Simulation summary

A (0001)-oriented surface of Cs$_2$F$_6$Hf [No. 164] (top layer Cs, then 3 F) was studied in r2SCAN, where its surface energy γ equals 0.2 J m-2.
A (102)-oriented surface of LiORb [No. 62] (top layer Li, then Rb, from the bulk band edges) was studied in HSE06, where its ionisation energy equals 3.5 eV.
Within r2SCAN, a (01$\bar{1}$1)-oriented surface of hexagonal O$_2$SY$_2$ [No. 164] (top layer O, then Y, from the bulk band edges) is found to have an ionisation energy of 5.6 eV.
Within r2SCAN, a single gallium impurity atom in beta1-AlCu$_3$ [No. 225] (remark: it replaces Al; with a chemical potential of -0.61 eV for the replaced atom) is found to have a solution enthalpy referenced to the pure solute element of -0.22 eV.